Calculated properties

Compound	Case	Theory	sum of the sphere-projected local magnetic moments on the TiO3 at 8.57 fs [Bohr magnetons]	sum of the sphere-projected local magnetic moments on the TiO3 at 17.62 fs [Bohr magnetons]	sum of the sphere-projected local magnetic moments on the TiO3 at 27.25 fs [Bohr magnetons]	sum of the sphere-projected local magnetic moments on the TiO3 at 39.85 fs [Bohr magnetons]	sum of the sphere-projected local magnetic moments on the TiO3 at 54.91 fs [Bohr magnetons]	sum of the sphere-projected local magnetic moments on the TiO3 at 76.51 fs [Bohr magnetons]
initially bare TiN(100), then modified (N replaced by 2 O: 2.8 per nm²)	recoil ejection of TiO3 from the surface, kick along the outward normal to the group TiO3 as a whole with ligands that it shared with its neighbours, which has 3 Ti-N and 8 O-Ti bonds to the surface and whose Ti lies 1.64 Å below the highest atom, 0.71 nm² cell at 0 K, one trajectory after a recoil of 19.26 eV	r2SCAN molecular dynamics	0.00	0.00	0.00	0.00	0.00	0.75